First-principles data

When Cr3Nb2Zr3N8 in No. 6 is calculated with r²SCAN (remark: doubtful: it includes the strain energy of another functional's geometry), the energy of formation is -1.3 eV per atom.

When Ti2HfC3 in No. 164 is calculated with MACE-MPA-0 (machine-learned potential), the energy of formation is -0.9 eV per atom.

We ran PBE on GeSi4C5 in No. 119 and found that its energy of formation is -0.1 eV per atom.

We ran PBEsol on HfMoCN in No. 123 and found that its energy of formation is -0.8 eV per atom.